Q: What does r2SCAN+rVV10 give for a surface Si atom (bonded to 3 N, and to C of the adsorbate; 0.2 Å below the adsorbate-free surface's top heavy atom) beside intact adsorbed HfCp(NMe2)3 on bare β-Si3N4(0001) (coverage 0.67 per nm²) (remark: the surface is metastable, as it has a lower form; partly dissociated, with a bond stretched by over 18%; at best metastable, as a reacted form is lower)?
A: The length of the shortest silicon–nitrogen bond is 1.70 Å, the maximum Si–N bond length is 1.83 Å and the surface–adsorbate Si–C bond length is 1.92 Å.